formula, symmetry, system, method, remark, theoretical E_g^dir [eV]
K2 Nb1 O6 Ta1, Pm, -, HSE03, -, 3.395
Cd1 Mg2 O3, Immm, -3% (001) biaxial strain, DFT-PBE, -, 2.657
F2 Hf1 Te1, P4/mmm, -1% (001) biaxial strain, DFT-PBEsol, doubtful: the gap is so narrow that the bands may be crossed or inverted, 0.136
O9 Pb3 Sn1 Ti2, P4/mmm, -, DFT-r2SCAN, -, 2.103